{"formula": "ordered SrSn0.5Ge0.5Te2", "sg": "P2/m, monoclinic", "xc": "r2SCAN+rVV10", "B/G ratio": 1.63, "longitudinal sound velocity vL [km s⁻¹]": 3.74, "sound velocity vT (shear mode) [km s⁻¹]": 2.18, "Debye-averaged speed of sound [km s⁻¹]": 2.41, "Debye temperature [K]": 223, "minimum lattice thermal conductivity [W/(m K)]": 0.43}
{"formula": "Sc2Hf2Co3", "sg": "R-3m, rhombohedral", "xc": "r2SCAN", "remark": "metallic, and in good metals electrons carry most of the heat", "B/G ratio": 1.81, "longitudinal sound velocity vL [km s⁻¹]": 4.60, "sound velocity vT (shear mode) [km s⁻¹]": 2.59, "Debye-averaged speed of sound [km s⁻¹]": 2.88, "Debye temperature [K]": 333, "minimum lattice thermal conductivity [W/(m K)]": 0.82}
{"formula": "Ta4FePt", "sg": "P4/mcc, tetragonal", "xc": "r2SCAN", "remark": "metallic, and in good metals electrons carry most of the heat", "B/G ratio": 2.93, "longitudinal sound velocity vL [km s⁻¹]": 4.53, "sound velocity vT (shear mode) [km s⁻¹]": 2.19, "Debye-averaged speed of sound [km s⁻¹]": 2.46, "Debye temperature [K]": 287, "minimum lattice thermal conductivity [W/(m K)]": 0.76}
{"formula": "NiFeNbO4F2", "sg": "Pm, monoclinic", "xc": "r2SCAN+U", "B/G ratio": 2.31, "longitudinal sound velocity vL [km s⁻¹]": 7.12, "sound velocity vT (shear mode) [km s⁻¹]": 3.73, "Debye-averaged speed of sound [km s⁻¹]": 4.18, "Debye temperature [K]": 556, "minimum lattice thermal conductivity [W/(m K)]": 1.6}
{"formula": "LaSc5Rh4", "sg": "P4/mmm", "xc": "r2SCAN", "remark": "metallic, and in good metals electrons carry most of the heat", "B/G ratio": 2.10, "longitudinal sound velocity vL [km s⁻¹]": 4.72, "sound velocity vT (shear mode) [km s⁻¹]": 2.55, "Debye-averaged speed of sound [km s⁻¹]": 2.84, "Debye temperature [K]": 316, "minimum lattice thermal conductivity [W/(m K)]": 0.76}
{"formula": "BaNiCuAl5", "sg": "Imm2, orthorhombic", "xc": "r2SCAN", "remark": "metallic, and in good metals electrons carry most of the heat", "B/G ratio": 1.27, "longitudinal sound velocity vL [km s⁻¹]": 5.91, "sound velocity vT (shear mode) [km s⁻¹]": 3.67, "Debye-averaged speed of sound [km s⁻¹]": 4.04, "Debye temperature [K]": 455, "minimum lattice thermal conductivity [W/(m K)]": 1.1}
{"formula": "Ag6AuSb", "sg": "P4/mmm", "xc": "r2SCAN", "remark": "metallic, and in good metals electrons carry most of the heat", "B/G ratio": 4.48, "longitudinal sound velocity vL [km s⁻¹]": 3.42, "sound velocity vT (shear mode) [km s⁻¹]": 1.42, "Debye-averaged speed of sound [km s⁻¹]": 1.61, "Debye temperature [K]": 181, "minimum lattice thermal conductivity [W/(m K)]": 0.50}
{"formula": "Zr3IrPt2Zn3", "sg": "P-62m, hexagonal", "xc": "r2SCAN", "remark": "metallic, and in good metals electrons carry most of the heat", "B/G ratio": 4.15, "longitudinal sound velocity vL [km s⁻¹]": 4.03, "sound velocity vT (shear mode) [km s⁻¹]": 1.72, "Debye-averaged speed of sound [km s⁻¹]": 1.94, "Debye temperature [K]": 224, "minimum lattice thermal conductivity [W/(m K)]": 0.62}
{"formula": "Y5In2Te2", "sg": "Cmce, orthorhombic", "xc": "r2SCAN+rVV10", "remark": "metallic, and in good metals electrons carry most of the heat", "B/G ratio": 1.97, "longitudinal sound velocity vL [km s⁻¹]": 4.20, "sound velocity vT (shear mode) [km s⁻¹]": 2.31, "Debye-averaged speed of sound [km s⁻¹]": 2.58, "Debye temperature [K]": 252, "minimum lattice thermal conductivity [W/(m K)]": 0.53}
{"formula": "Ni3Zn2Al", "sg": "P4/mmm", "xc": "r2SCAN", "remark": "metallic, and in good metals electrons carry most of the heat", "B/G ratio": 3.43, "longitudinal sound velocity vL [km s⁻¹]": 5.47, "sound velocity vT (shear mode) [km s⁻¹]": 2.51, "Debye-averaged speed of sound [km s⁻¹]": 2.82, "Debye temperature [K]": 371, "minimum lattice thermal conductivity [W/(m K)]": 1.1}
{"formula": "C7H14CuN4S2", "sg": "P21", "xc": "r2SCAN+rVV10", "B/G ratio": 2.05, "longitudinal sound velocity vL [km s⁻¹]": 3.64, "sound velocity vT (shear mode) [km s⁻¹]": 1.98, "Debye-averaged speed of sound [km s⁻¹]": 2.21, "Debye temperature [K]": 307, "minimum lattice thermal conductivity [W/(m K)]": 0.92}
{"formula": "Mo3NiPtN", "sg": "P213, cubic", "xc": "r2SCAN", "remark": "metallic, and in good metals electrons carry most of the heat", "B/G ratio": 2.06, "longitudinal sound velocity vL [km s⁻¹]": 6.44, "sound velocity vT (shear mode) [km s⁻¹]": 3.50, "Debye-averaged speed of sound [km s⁻¹]": 3.90, "Debye temperature [K]": 498, "minimum lattice thermal conductivity [W/(m K)]": 1.4}
{"formula": "Bi2O2(SO4)", "sg": "C2/c", "xc": "r2SCAN", "B/G ratio": 2.28, "longitudinal sound velocity vL [km s⁻¹]": 4.37, "sound velocity vT (shear mode) [km s⁻¹]": 2.30, "Debye-averaged speed of sound [km s⁻¹]": 2.57, "Debye temperature [K]": 324, "minimum lattice thermal conductivity [W/(m K)]": 0.90}
{"formula": "Cr2NbV3(PO4)6", "sg": "P1, triclinic", "xc": "r2SCAN+U", "B/G ratio": 2.48, "longitudinal sound velocity vL [km s⁻¹]": 7.83, "sound velocity vT (shear mode) [km s⁻¹]": 4.01, "Debye-averaged speed of sound [km s⁻¹]": 4.49, "Debye temperature [K]": 576, "minimum lattice thermal conductivity [W/(m K)]": 1.6}
{"formula": "Ca2AlTiSi2O9F", "sg": "P1", "xc": "r2SCAN", "B/G ratio": 1.77, "longitudinal sound velocity vL [km s⁻¹]": 8.20, "sound velocity vT (shear mode) [km s⁻¹]": 4.65, "Debye-averaged speed of sound [km s⁻¹]": 5.17, "Debye temperature [K]": 688, "minimum lattice thermal conductivity [W/(m K)]": 1.9}
{"formula": "Mg4IrAg", "sg": "C2/m, monoclinic", "xc": "r2SCAN", "remark": "metallic, and in good metals electrons carry most of the heat", "B/G ratio": 1.78, "longitudinal sound velocity vL [km s⁻¹]": 4.32, "sound velocity vT (shear mode) [km s⁻¹]": 2.45, "Debye-averaged speed of sound [km s⁻¹]": 2.72, "Debye temperature [K]": 309, "minimum lattice thermal conductivity [W/(m K)]": 0.75}